Calculated properties

Calculations on NbSb₄ (#15) with GGA-PBEsol yield a density of electronic states g(E) within roughly 0.2 eV on either side of the Fermi level of 0.497 states/eV per atom.

Calculations on TaPt2 (Cmcm) with r²SCAN yield a density of electronic states g(E) within roughly 0.2 eV on either side of the Fermi level of 0.357 states/eV per atom, a direction-averaged Drude plasma frequency of 4.364 eV, a (ρλ)_avg over directions of 15.75 10⁻¹⁶ Ω m² and a total energy with respect to the I4/mmm structure of -3.01 meV/atom.

Calculations on La₂InCuSi₂ (#187) with GGA-PBEsol yield a density of electronic states g(E) within roughly 0.2 eV on either side of the Fermi level of 0.699 states/eV per atom, a Hill shear modulus of 46.99 GPa, an E_Hill of 117.6 GPa, an elastic stiffness coefficient c11 of 160.8 GPa, an elastic stiffness coefficient c12 of 67.88 GPa and an elastic stiffness coefficient c13 of 45.91 GPa.

With GGA-PBEsol, we obtain for Co2RuSn (Fm-3m) a density of electronic states g(E) within roughly 0.2 eV on either side of the Fermi level of 1.397 states/eV per atom, a mean Fermi velocity ⟨vF⟩ of 2.209 10⁵ m/s, a near-EF spin polarization of -63.98 % and a maximum local spin moment of 1.460 μB.

Calculations on ordered In₀.₅Al₀.₅Ge (#123) with DFT-LDA yield a density of electronic states g(E) within roughly 0.2 eV on either side of the Fermi level of 0.408 states/eV per atom and a mean Fermi velocity ⟨vF⟩ of 10.30 10⁵ m/s.

Calculations on CoAl₂ (#189) with HISS yield a density of electronic states g(E) within roughly 0.2 eV on either side of the Fermi level of 0.217 states/eV per atom.

Calculations on Cu6BSn2 (Fm-3m) with AM05 (remark: doubtful) yield a density of electronic states g(E) within roughly 0.2 eV on either side of the Fermi level of 0.343 states/eV per atom.

With GGA-PBEsol, we obtain for Li₂PdSb (#216) a density of electronic states g(E) within roughly 0.2 eV on either side of the Fermi level of 0.308 states/eV per atom, a mean Fermi velocity ⟨vF⟩ of 8.177 10⁵ m/s, a Hill shear modulus of 31.41 GPa, an E_Hill of 82.82 GPa, an elastic stiffness coefficient c11 of 91.70 GPa and an elastic stiffness coefficient c12 of 68.12 GPa.

With HSE, we obtain for Ta8MnMo (P-1) (at 5 GPa) a density of electronic states g(E) within roughly 0.2 eV on either side of the Fermi level of 0.702 states/eV per atom.

With HSE, we obtain for MoNiSn (#194) (remark: doubtful: a missing or small moment may come from starting with too little spin, or none) a density of electronic states g(E) within roughly 0.2 eV on either side of the Fermi level of 0.871 states/eV per atom.

Calculations on Au₂PdCuIn₂ (#115) with WC yield a density of electronic states g(E) within roughly 0.2 eV on either side of the Fermi level of 0.361 states/eV per atom.

Calculations on TiNb3C4 (Pm-3m) (on the lattice of Nb3CrC4) with WC yield a density of electronic states g(E) within roughly 0.2 eV on either side of the Fermi level of 0.332 states/eV per atom.